crystal & case & functional & remark & result \\
\hline
splitting of surface-bound H$_{2}$O into surface-bound OH and one hydrogen adatom on rhodium (211) precovered with methylcyclopentadienyl at an areal density of 1.7 nm⁻² & supercell area of 1.78 nm² & RPBE//rev-vdW-DF2 & the layer has a lower arrangement that the search missed; counts from the reactant's rearranged layer & reverse reaction barrier with respect to separately adsorbed products 1.53 eV \\
surface reaction SiH$_{3}$CH$_{3}$* → SiH$_{2}$CH$_{3}$* + H* on silicon-terminated NiSi$_{2}$(111) precovered with 5.2 CH$_{3}$/nm² & supercell area of 1.15 nm² & RPBE//rev-vdW-DF2 & - & reverse reaction barrier with respect to separately adsorbed products 1.29 eV; TS energy vs. gas-phase reactant 1.50 eV; ΔE$_{TS}$ relative to the clean surface (gas-phase reference for both) 0.47 eV \\